Ag3CuGe2S4Te2 [No. 1] / r2SCAN meta-GGA / ρ_calc: 5.278 g/cm3 / average nearest-neighbor distance: 2.370 Å / lattice constant a: 6.915 Å / lattice parameter b: 6.977 Å / unit-cell parameter c: 7.191 Å / Ag–neighbour distance averaged over the 4 closest atoms: 2.617 Å
ZnPd6Hf [No. 123] / r2SCAN meta-GGA / ρ_calc: 12.05 g/cm3 / average nearest-neighbor distance: 2.763 Å / lattice constant a: 3.945 Å / unit-cell parameter c: 7.811 Å / avg. NN distance at the Zn site (12 neighbors): 2.766 Å
Cs2ThBr3Cl2I [Fmm2] / r2SCAN meta-GGA / ρ_calc: 4.228 g/cm3 / average nearest-neighbor distance: 3.057 Å / lattice constant a: 11.10 Å / lattice parameter b: 11.53 Å / unit-cell parameter c: 11.48 Å / mean nearest-neighbor distance dNN(Br): 2.848 Å
InCuY [No. 12] / r2SCAN meta-GGA / ρ_calc: 6.926 g/cm3 / average nearest-neighbor distance: 2.731 Å / lattice constant a: 10.48 Å / lattice parameter b: 4.375 Å / unit-cell parameter c: 7.216 Å / β (conventional cell): 129.2 degrees
PbFe2Sr3O9 [No. 164] / r2SCAN meta-GGA / ρ_calc: 6.452 g/cm3 / average nearest-neighbor distance: 2.085 Å / lattice constant a: 5.585 Å
AuGaSSe [I212121] / r2SCAN meta-GGA / ρ_calc: 6.894 g/cm3 / average nearest-neighbor distance: 2.369 Å / lattice constant a: 5.577 Å / lattice parameter b: 5.900 Å / unit-cell parameter c: 11.06 Å / avg. NN distance at the Au site (4 neighbors): 2.614 Å
quaternary Heusler MnCoNiSn [F-43m], +0.5% biaxial strain in the (001) plane / r2SCAN meta-GGA / ρ_calc: 8.753 g/cm3 / average nearest-neighbor distance: 2.618 Å / shortest Mn–neighbor distance in the first coordination shell: 2.618 Å / longest Mn bond length in the first coordination shell: 2.618 Å / strain along the (001) plane normal: -0.554 %
V5NbHf2S12 [No. 1] / HSE06 hybrid DFT / ρ_calc: 4.565 g/cm3 / average nearest-neighbor distance: 2.336 Å / lattice constant a: 7.587 Å / lattice parameter b: 7.597 Å / unit-cell parameter c: 7.683 Å / Nb–neighbour distance averaged over the 9 closest atoms: 2.656 Å
MgTeSe4 [No. 13] / r2SCAN meta-GGA / ρ_calc: 4.744 g/cm3 / average nearest-neighbor distance: 2.497 Å / lattice constant a: 5.824 Å / lattice parameter b: 7.790 Å / unit-cell parameter c: 7.258 Å / β (conventional cell): 96.02 degrees
Ti6PdPt [Pm-3], +2.25% biaxial strain in the (110) plane / r2SCAN meta-GGA / ρ_calc: 7.528 g/cm3 / average nearest-neighbor distance: 2.567 Å / shortest Pt–neighbor distance in the first coordination shell: 2.726 Å / longest Pt bond length in the first coordination shell: 2.886 Å / strain along the (110) plane normal: -2.515 %
PtPdNb6 [No. 200] / r2SCAN meta-GGA / ρ_calc: 10.32 g/cm3 / average nearest-neighbor distance: 2.649 Å / lattice constant a: 5.170 Å / Pt–neighbour distance averaged over the 12 closest atoms: 2.886 Å / Pd–neighbour distance averaged over the 12 closest atoms: 2.893 Å
NaTe [No. 194] / r2SCAN meta-GGA / ρ_calc: 3.901 g/cm3 / average nearest-neighbor distance: 3.040 Å / lattice constant a: 5.008 Å / unit-cell parameter c: 11.81 Å / d_avg (Te site to first-shell neighbours): 2.833 Å
Tl2MnSnSe4 [I-42m] / r2SCAN meta-GGA / ρ_calc: 6.619 g/cm3 / average nearest-neighbor distance: 2.764 Å / lattice constant a: 8.168 Å / unit-cell parameter c: 6.755 Å / avg. NN distance at the Se site (2 neighbors): 2.571 Å
InTaTiC [No. 186] / r2SCAN meta-GGA / ρ_calc: 9.742 g/cm3 / average nearest-neighbor distance: 2.355 Å / lattice constant a: 3.119 Å / unit-cell parameter c: 14.39 Å / avg. NN distance at the Ta site (3 neighbors): 2.189 Å
BiZnCa [No. 139] / r2SCAN meta-GGA / ρ_calc: 6.693 g/cm3 / average nearest-neighbor distance: 3.106 Å / lattice constant a: 4.442 Å / unit-cell parameter c: 15.82 Å / avg. NN distance at the Zn site (12 neighbors): 3.182 Å
ordered Cs0.5Rb0.5S [No. 26] / r2SCAN meta-GGA / ρ_calc: 3.553 g/cm3 / average nearest-neighbor distance: 2.745 Å / lattice constant a: 4.435 Å / unit-cell parameter c: 10.30 Å / d_avg (S site to first-shell neighbours): 2.136 Å